We ran DFT-LDA on monoclinic Ga2Al4P5As in Cm and found that its mh* (harmonic average over directions) is 0.302 m_0.

We ran MACE-MPA-0 (machine-learned potential) on ScTi2As in Cmcm and found that its V/N is 17.8 Å3/atom.

We ran HSE06 hybrid DFT on LuVNO in P4/mmm (+4.5% biaxial strain in the (001) plane) and found that its theoretical band-gap energy is 2.13 eV.

We ran OFR2 on Cs2CrF4 in I4/mmm (remark: not the ground state; doubtful) and found that its electron effective mass is 2.55 m_0.

We ran DFT (PBEsol) on BaCaMg4As4 in Cmme and found that its V/N is 23.9 Å3/atom.

We ran DFT (PBEsol) on trigonal Mo5RhPt2 in P3m1 and found that its volumetric mass density is 13.39 g/cc, its ⟨dNN⟩ is 2.709 Å, its lattice constant a is 2.755 Å, its c-axis length is 18.35 Å and its mean distance d_avg of the 12 nearest atoms from the Mo site is 2.782 Å.

We ran optPBE-vdW on tetragonal ScSbS in P4/nmm and found that its E_form is -1.16 eV per atom.

When tetragonal Zr2HgSn in P4/mmm is calculated with PET-OMat-S (machine-learned potential) (remark: without LO-TO splitting), the ω_max(Γ) is 180 cm⁻¹.

When orthorhombic NbMo6Cr in Cmmm is calculated with HISS, the N(E) within ~0.2 eV of EF is 0.441 states/eV per atom.

When tetragonal Sc2Pd9Ga in P4/mmm is calculated with HISS, the V/N is 15.4 Å3/atom.

We ran r2SCAN meta-GGA on AlB2-type manganese diboride (strained +2.25% in shear between [1-100] and [0001]) and found that its N(E) within ~0.4 eV of EF is 0.144 states/eV per atom, its elastic strain energy is 1.582 meV atom⁻¹ and its τ_shear is 2.841 GPa.

When tetragonal SnPd2Cu in P4/mmm is calculated with DFT (PBEsol), the V/N is 15.1 Å3/atom.

We ran DFT (PBEsol) on orthorhombic TiNb3P4 in Pmm2 and found that its N(E) within ~0.2 eV of EF is 0.545 states/eV per atom, its arithmetic mean of the Voigt and Reuss shear moduli is 97.38 GPa, its VRH Young's modulus is 246.0 GPa, its νH is 0.263, its polycrystalline longitudinal elastic wave velocity vl is 6.915 km/s and its shear sound speed (polycrystalline) is 3.920 km/s.

We ran r2SCAN meta-GGA on cubic IrAl2 in Fm-3m and found that its N(E) within ~0.2 eV of EF is 0.398 states/eV per atom and its ⟨vF⟩ is 8.933 10⁵ m/s.

When monoclinic ordered AgAsSe0.5S0.5 in Pc is calculated with DFT-LDA (remark: doubtful: it includes the strain energy of another functional's geometry), the E_form is 0.00 eV per atom.

We ran r2SCAN meta-GGA on trigonal ordered BeHg3S2.5Se1.5 in P3m1 and found that its V/N is 24.2 Å3/atom.

We ran HSE06 hybrid DFT on tetragonal Cs2PdCdBr6 in I4/mmm (remark: doubtful: two programs disagree under PBEsol) and found that its optical reflectivity at a wavelength of 589 nm is 13.33 %.

We ran HSE06 hybrid DFT on monoclinic Bi2InO4F in C2/m ((001) in-plane biaxial strain of +0.8%) and found that its theoretical band-gap energy is 3.37 eV.

We ran G0W0+BSE on monoclinic C7H3F2N in P21/m (pressure: 6 GPa) and found that its exciton binding energy (lowest direct state) is 1.097 eV, its excitation energy of the lowest-lying bright excitonic state is 4.079 eV and its refractive index at 589 nm including excitonic effects is 1.852.

When cubic Cr2AuSe4 in Fd-3m is calculated with DFT-LDA, the V/N is 19.9 Å3/atom.

We ran MACE-MPA-0 (machine-learned potential) on tetragonal LaPtAsO in P4/nmm and found that its minimum optical phonon frequency ω_min at the Γ point (imaginary modes negative) is 57.72 cm⁻¹.

We ran DFT (PBEsol) on orthorhombic CsO2Cl in Cmcm ((100) in-plane biaxial strain of -3%) and found that its theoretical Eg^dir is 2.489 eV.

We ran DFT (PBEsol) on Cd3Hg2SSe4 in R3m and found that its V/N is 27.8 Å3/atom.

When triclinic In5SnSb2AsTe in P1 ((001) in-plane biaxial strain of +1%) is calculated with r2SCAN meta-GGA, the lattice constant a is 6.568 Å, the cell parameter along the b axis is 8.031 Å, the c-axis length is 7.906 Å, the volumetric mass density is 5.452 g/cc, the ⟨dNN⟩ is 2.761 Å and the min. Sb–1NN distance is 2.841 Å.